Simulation summary

formula; case; theory; remark; phonon frequency at the scattering resonance [THz]
wurtzite ZnO; substitutional In on the Zn site, q = +1; HSE06 (partly with r²SCAN force constants) + T-matrix; "not checked against measurements; the defect's scattering is probably a little low; a weak resonance can come from the cell's size"; 2.5